Simulation summary

At the r2SCAN level, barium tungsten nitride (BaWN$_3$) (space group C2) shows an E(VB) − E(VB−1) of 0.33 eV. According to r2SCAN, Na$_2$Ga$_2$GeO$_6$ (space group C2/m) has an E(VB) − E(VB−1) of 0.17 eV.